{"compound": "cyclododecasulfur (sulfur)", "method": "r2SCAN+D3(BJ)", "mean electron effective mass [electron masses]": 0.89}
{"compound": "rhombohedral C5N4", "space_group": "R3c", "system": "under biaxial strain of +3% in the (11-20) plane", "method": "mTASK", "remark": "doubtful", "mean electron effective mass [electron masses]": 3.52}
{"compound": "monoclinic chromium selenide bromide (CrSeBr)", "space_group": "C2/m", "system": "lattice parameters set to CrTeBr values", "method": "DFT-HSE06", "mean electron effective mass [electron masses]": 0.56}
{"compound": "rhombohedral CsF3Ge", "space_group": "R3c", "method": "DFT-PBEsol", "mean electron effective mass [electron masses]": 1.09}
{"compound": "monoclinic C3H8ClNO4", "space_group": "P21/c", "system": "pressure: 3 GPa", "method": "SCAN+rVV10", "mean electron effective mass [electron masses]": 1.32}
{"compound": "monoclinic C10H4N2S2", "space_group": "P21/c", "system": "under biaxial strain of +1% in the (010) plane", "method": "HSE06+D3(BJ)", "mean electron effective mass [electron masses]": 2.38}
{"compound": "RuAsSe", "space_group": "P21/c", "method": "DFT-r2SCAN", "mean electron effective mass [electron masses]": 1.35}
{"compound": "trigonal Ba2BrI3", "space_group": "P-3m1", "method": "DFT-HSE06", "remark": "doubtful: two programs disagree under PBEsol", "mean electron effective mass [electron masses]": 0.37}